With optB88-vdW, we obtain for strontium hafnium oxide [Cmcm] (biaxially strained by +3% in the (001) plane) an E(ε) − E(0) of 21.30 meV/atom and a mean in-plane stress (negative in compression) of 7.925 GPa.
Calculations on Sc<sub>2</sub>InGaN<sub>4</sub> [P2/m] (biaxially strained by +2.4% in the (001) plane) with PBEsol yield an E(ε) − E(0) of 16.84 meV/atom and a mean in-plane stress (negative in compression) of 10.09 GPa.